Within revPBE+D3(BJ), the (11-20) surface of Al5As4Sb (R3m) (8.2 Å film) (remark: doubtful: it includes the strain energy of another functional's geometry) is found to have a surface energy of 0.98 J/m².